Compound & Symmetry & Case & Functional & Remark & Mean free path of electrons at room temperature [nm] \\
\hline
Sr2CaZn & P4mm & - & GGA-PBEsol & doubtful & 9.577 \\
WTa & Fd-3m & - & r²SCAN & - & 10.29 \\
Al$_2$NP & No. 115 & -2.4% uniaxial strain along [100] & GGA-PBEsol & - & 19.30 \\
Ti2TaCd & Fm-3m & - & r²SCAN & - & 2.096 \\
GeHf & No. 225 & - & GGA-PBEsol & - & 10.47 \\
AuBaGe & No. 187 & - & GGA-PBEsol & - & 2.177 \\